Calculated properties

Task: estimate the r2SCAN+rVV10 result for an isolated slab with 5 metal-atom layers built from bulk ferroelectric Pca21 HfO2 in the (111) orientation (polar c axis, coverage of 6 H2O per 45 Å² on each face) (remark: not checked against measurements; some molecules are loosely bound and turn easily; sensitive to the arrangement of H).
Answer: vacuum level at the polarization's positive face minus that at its negative face -3.04 eV and change in ionisation energy from the bare film (from the bulk band edge, mean of both faces) -0.96 eV

Task: estimate the LDA on r2SCAN+rVV10 geometries result for a free-standing (011) film of 8 cation layers cut from polar orthorhombic (Pca21) ZrO2 (polar axis c, with 1 × (OH⁻ added on the positive face and H⁺ added on the negative face) per 38 Å² cell) (remark: not checked against measurements; sensitive to the arrangement of H).
Answer: vacuum level at the polarization's positive face minus that at its negative face 0.96 eV

Task: estimate the r2SCAN+rVV10 result for an isolated slab with 6 metal-atom layers built from bulk ferroelectric Pca21 Hf0.5Zr0.5O2 in the (001) orientation (polar axis c, Hf and Zr in alternate planes, at -3% biaxial strain, with 1 × (OH⁻ added on the positive face and H⁺ added on the negative face) per 25 Å² cell) (remark: not checked against measurements; sensitive to the arrangement of H).
Answer: vacuum level at the polarization's positive face minus that at its negative face -0.66 eV